DFT (LDA) gives Mg replacing Pt in Pt1 Te1 (space group R-3m, No. 166) (doped with 12.5% magnesium) a near-Fermi-level density of states (DOS, window half-width ≈ 0.4 eV) of 0.508 states/eV per atom.

optPBE-vdW gives O1 Sn1 Ti1 V2 (space group Cmcm, No. 63) (remark: doubtful: it includes the strain energy of another functional's geometry) an E_f of -0.93 eV/atom.

hybrid DFT (HSE06) gives a (010) slab of potassium dititanate (space group C2/m, No. 12) (3.8 Å thick layer) a surface energy per unit area of 0.46 J/m².

r2SCAN+D3(BJ) gives Cl replacing Se (site 2 of 4) in 6R-tantalum diselenide (site fraction 1/16) a unit-cell edge length a of 3.450 angstrom, a c of 38.13 angstrom, an average distance from the dopant site to its 3 nearest neighbors of 2.607 angstrom and a relative change in volume per atom of -0.187 %.

DFT (LDA) gives Cu1 Li5 O4 (space group C2/m, No. 12) a calculated largest eigenvalue gap in the neighborhood of the Fermi level of 0.984 eV and a calculated E_LUMO − E_HOMO of 0.984 eV.

PET-MAD-S 1.6 (machine-learned potential) predicts that Sn5CdTe3Se3 (space group P1) has a cell volume per atom of 30.5 Å³/atom.

rVV10 predicts that a two-dimensional crystal of Pt3 S2 Se3 Te1 (space group Cm, No. 8) (3L) (remark: doubtful) has an electron affinity χ of 4.61 eV.

r2SCAN+SOC predicts that Hf substituting for Ti in Ti2Te (space group I4/mmm) (1 in 18) (remark: doubtful: it includes the strain energy of another functional's geometry) has a substitution energy of 0.35 eV.